First-principles data

AgInSTe (P1) (P1 order with 58% unlike pairs) was studied in MACE-MPA-0+D3(BJ) (machine-learned potential), where its bulk modulus equals 44 GPa. Within DFT-PBE, magnesium germanium nitride (R3m, rhombohedral) is found to have a bulk modulus of 129 GPa.